r²SCAN+rVV10 gives BaAl2Se4 (space group P4/nbm) an energy spacing of the two uppermost valence bands of 0.00 eV.
r²SCAN+rVV10 predicts that Rb2NaPaS4 (space group P2/m) has a ΔEf of -1.69 eV/atom.
DFT (r2SCAN) gives LaFeHf2N4 (space group Cmcm) a DOS at the Fermi level (SOC included) of 0.18 per eV per atom and a binding energy per atom relative to free atoms (SOC included) of 6.46 eV/atom.
DFT (r2SCAN) gives TiSn2V2S6 (space group C2/m) a first-neighbor distance r(V–S) of 2.40 Å, a first-neighbor distance r(Ti–S) of 2.41 Å and a first-neighbor distance r(Sn–S) of 2.67 Å.
hybrid DFT (HSE06) predicts that C24H26Cl14N4Si (space group C2/m) has a calculated energy band gap of 3.88 eV.
DFT (r2SCAN) predicts that Ca10(PO4)6Se (space group P-3) has a 3p orbital population per P atom (occupied states) of 1.0, a P 3p-band center vs. VBM (occupied states) of -6.00 eV, a 2p orbital population per O atom (occupied states) of 5.2, an O 2p-band center vs. VBM (occupied states) of -3.69 eV, a 4p orbital population per Se atom (occupied states) of 5.4 and a Se 4p-band center vs. VBM (occupied states) of -0.29 eV.
DFT (r2SCAN) gives Ti4Fe3Rh (space group P4/mmm) a volume of 13.6 Å^3/atom.
r²SCAN+U predicts that KPb2UBr8 (space group P2/m) has an absolute local spin moment on U including SOC of 2.67 μB and a spin contribution to the total magnetic moment with SOC of 2.89 μB per formula unit.
r²SCAN+rVV10 predicts that the 121Sb Mössbauer spectrum of Fr2NaSbCl6 (space group Fm-3m) has a Sb IS vs. InSb of -10.94 mm/s and an e²qQ for Sb of 0.00 mm/s.
DFT (r2SCAN) gives ScTaC (space group Pmmn) a first-neighbor distance r(Ta–C) of 2.18 Å and a first-neighbor distance r(Sc–C) of 2.25 Å.
DFT (r2SCAN) predicts that LaAcSn6 (space group P4/mmm) has a La-5d N(EF) per eV per La atom of 0.51, a La-4f N(EF) per eV per La atom of 0.25, an Ac-6d N(EF) per eV per Ac atom of 0.43, an Ac-5f N(EF) per eV per Ac atom of 0.25, a Sn-5s N(EF) per eV per Sn atom of 0.086 and a Sn-5p N(EF) per eV per Sn atom of 0.52.
DFT (r2SCAN) gives ScPd4Pt (space group Cmmm) an elastic constant C44 of 91.8 GPa, an elastic constant C55 of 89.2 GPa and an elastic constant C66 of 94.3 GPa.
r²SCAN+rVV10 gives 1T-Sc2CCl2 a mean Sc Bader volume of 9.6 Å^3, a mean C Bader volume of 18.0 Å^3 and a mean Cl Bader volume of 26.5 Å^3.
r²SCAN shifted to the HSE06 gap gives Rb3InSi5O12(OH)2 (space group Cc) a direct absorption edge (α = 1 μm⁻¹) of 6.34 eV, a calculated absorption threshold measured from the band-gap energy of 0.28 eV, a direct absorption edge (α = 10 μm⁻¹) of 7.68 eV, an α at 589 nm (direct transitions only) of 0.00 per μm and an ideal solar cell efficiency for a 0.5 μm thick absorber with direct absorption only of 0.0 %.
r²SCAN+rVV10 predicts that trigonal platinum dibismuthide (space group P31m) has an elastic constant C11 of 109 GPa, an elastic constant C12 of 46.4 GPa, an elastic constant C13 of 38.9 GPa, an elastic constant C33 of 58.7 GPa, an elastic constant C44 of 17.7 GPa and an elastic constant C15 of -8.1 GPa.
DFT (r2SCAN) predicts that BaSrSn6 (space group R-3m) has an imaginary part of the dielectric constant due to interband transitions at 0.5 eV of 109, an imaginary part of the dielectric constant due to interband transitions at 0.75 eV of 61, an imaginary part of the dielectric constant due to interband transitions at 1 eV of 44, an imaginary part of the dielectric constant due to interband transitions at 1.25 eV of 35, an imaginary part of the dielectric constant due to interband transitions at 1.5 eV of 28 and an imaginary part of the dielectric constant due to interband transitions at 2 eV of 24.